Computed values

Q: What does r²SCAN give for ordered CuTe0.75S0.25 in Pmn21, no. 31?
A: The electron occupation of the 3p subshell per sulfur atom is 4.9 and the centre of gravity of the occupied S 3p states with respect to the Fermi energy is -3.75 eV.

Task: estimate the r²SCAN result for MgGa2SnN4 in I-42m, no. 121.
Answer: electron occupation of the 4s subshell per gallium atom 0.8, normalized first moment of the occupied Ga 4s projected density of states about the VBM -7.31 eV, electron occupation of the 4p subshell per gallium atom 0.9, normalized first moment of the occupied Ga 4p projected density of states about the VBM -3.02 eV, electron occupation of the 5s subshell per tin atom 1.0 and normalized first moment of the occupied Sn 5s projected density of states about the VBM -7.83 eV

Task: estimate the r²SCAN result for Hf4Co2In4Sn in P2/m.
Answer: electron occupation of the 5p subshell per indium atom 2.2, centre of gravity of the occupied In 5p states with respect to the Fermi energy -3.32 eV, electron occupation of the 5s subshell per tin atom 1.3, centre of gravity of the occupied Sn 5s states with respect to the Fermi energy -7.86 eV, electron occupation of the 5p subshell per tin atom 2.7 and centre of gravity of the occupied Sn 5p states with respect to the Fermi energy -3.51 eV

Task: estimate the r²SCAN result for Ca3RuN3 in Cmcm, no. 63.
Answer: electron occupation of the 4d subshell per ruthenium atom 6.6, normalized first moment of the occupied Ru 4d projected density of states about the VBM -3.88 eV, electron occupation of the 2p subshell per nitrogen atom 4.5 and normalized first moment of the occupied N 2p projected density of states about the VBM -3.85 eV

Q: What does r²SCAN give for Ti4TaGe3 in I4/mcm, no. 140?
A: The electron occupation of the 3d subshell per titanium atom is 2.9, the centre of gravity of the occupied Ti 3d states with respect to the Fermi energy is -1.54 eV, the electron occupation of the 5d subshell per tantalum atom is 4.1, the centre of gravity of the occupied Ta 5d states with respect to the Fermi energy is -2.32 eV, the electron occupation of the 4s subshell per germanium atom is 1.4 and the centre of gravity of the occupied Ge 4s states with respect to the Fermi energy is -9.23 eV.

Task: estimate the r2SCAN+rVV10 result for CaIn2Sb2 in P63/mmc.
Answer: electron occupation of the 5s subshell per indium atom 1.1, centre of gravity of the occupied In 5s states with respect to the Fermi energy -6.35 eV, electron occupation of the 5p subshell per indium atom 1.9, electron occupation of the 5s subshell per antimony atom 1.6, centre of gravity of the occupied Sb 5s states with respect to the Fermi energy -9.86 eV and electron occupation of the 5p subshell per antimony atom 4.0

Task: estimate the r2SCAN+rVV10 result for C18H17ClN2O2 in P-1.
Answer: electron occupation of the 2p subshell per carbon atom 2.7, normalized first moment of the occupied C 2p projected density of states about the VBM -5.54 eV, electron occupation of the 1s subshell per hydrogen atom 0.7, normalized first moment of the occupied H 1s projected density of states about the VBM -6.29 eV, electron occupation of the 2p subshell per oxygen atom 4.3 and normalized first moment of the occupied O 2p projected density of states about the VBM -4.76 eV

Q: What does r²SCAN give for platinum diselenide in Cmcm, no. 63?
A: The electron occupation of the 5d subshell per platinum atom is 8.6, the centre of gravity of the occupied Pt 5d states with respect to the Fermi energy is -3.87 eV, the electron occupation of the 4p subshell per selenium atom is 4.2 and the centre of gravity of the occupied Se 4p states with respect to the Fermi energy is -4.07 eV.

Task: estimate the r²SCAN result for Li2ThP2 in P-3m1, no. 164.
Answer: electron occupation of the 6d subshell per thorium atom 2.5, electron occupation of the 5f subshell per thorium atom 0.6, normalized first moment of the occupied Th 5f projected density of states about the VBM -0.84 eV, electron occupation of the 3p subshell per phosphorus atom 4.2 and normalized first moment of the occupied P 3p projected density of states about the VBM -1.34 eV

Task: estimate the r2SCAN+rVV10 result for KAu2SbS4 in I222, no. 23.
Answer: electron occupation of the 3p subshell per potassium atom 6.0, normalized first moment of the occupied K 3p projected density of states about the VBM -13.55 eV, electron occupation of the 5d subshell per gold atom 9.6, normalized first moment of the occupied Au 5d projected density of states about the VBM -3.25 eV, electron occupation of the 5s subshell per antimony atom 1.4 and normalized first moment of the occupied Sb 5s projected density of states about the VBM -11.21 eV

Q: What does r²SCAN give for Ca2Cu4Zn3Ga in P-4m2, no. 115?
A: The electron occupation of the 3d subshell per copper atom is 9.8, the centre of gravity of the occupied Cu 3d states with respect to the Fermi energy is -3.17 eV, the electron occupation of the 3d subshell per zinc atom is 10, the centre of gravity of the occupied Zn 3d states with respect to the Fermi energy is -7.44 eV, the electron occupation of the 4s subshell per gallium atom is 1.6 and the centre of gravity of the occupied Ga 4s states with respect to the Fermi energy is -6.29 eV.

Q: What does r2SCAN+rVV10 give for C15H10CdO6 in P2/c, no. 13?
A: The electron occupation of the 2p subshell per oxygen atom is 4.8 and the normalized first moment of the occupied O 2p projected density of states about the VBM is -3.50 eV.

Task: estimate the r2SCAN+rVV10 result for AgAl2Te3Br in Cm, no. 8.
Answer: electron occupation of the 4d subshell per silver atom 9.9, normalized first moment of the occupied Ag 4d projected density of states about the VBM -3.81 eV, electron occupation of the 3p subshell per aluminum atom 1.8, electron occupation of the 5s subshell per tellurium atom 1.7, normalized first moment of the occupied Te 5s projected density of states about the VBM -11.47 eV and electron occupation of the 5p subshell per tellurium atom 4.5

Q: What does r²SCAN give for ZrCo3Ge2 in C2/m, no. 12?
A: The electron occupation of the 4d subshell per zirconium atom is 3.1, the centre of gravity of the occupied Zr 4d states with respect to the Fermi energy is -2.50 eV, the electron occupation of the 3d subshell per cobalt atom is 7.9, the centre of gravity of the occupied Co 3d states with respect to the Fermi energy is -2.07 eV, the electron occupation of the 4s subshell per germanium atom is 1.4 and the centre of gravity of the occupied Ge 4s states with respect to the Fermi energy is -9.64 eV.

Q: What does r²SCAN give for BaIrGe2 in Cmcm, no. 63?
A: The electron occupation of the 5p subshell per barium atom is 6.0, the centre of gravity of the occupied Ba 5p states with respect to the Fermi energy is -13.12 eV, the electron occupation of the 5d subshell per iridium atom is 8.2, the centre of gravity of the occupied Ir 5d states with respect to the Fermi energy is -2.60 eV, the electron occupation of the 4s subshell per germanium atom is 1.6 and the centre of gravity of the occupied Ge 4s states with respect to the Fermi energy is -8.53 eV.

Task: estimate the r²SCAN result for AgPtO3 in Fd-3m.
Answer: electron occupation of the 4d subshell per silver atom 9.7, centre of gravity of the occupied Ag 4d states with respect to the Fermi energy -2.43 eV, electron occupation of the 5d subshell per platinum atom 7.4, centre of gravity of the occupied Pt 5d states with respect to the Fermi energy -4.28 eV, electron occupation of the 2p subshell per oxygen atom 4.8 and centre of gravity of the occupied O 2p states with respect to the Fermi energy -3.90 eV